Simulation summary

With DFT (r2SCAN), we obtain for the triclinic MgCl6(010) surface (No. 2) a surface energy σ of 0.0 J/m². Calculations on monoclinic Mg3SeS2 (No. 9) with the RPA on formation and cohesion (on r²SCAN's orbitals) yield a RPA cohesive energy of 3.63 eV/atom and a ΔEf^RPA of -1.64 eV/atom.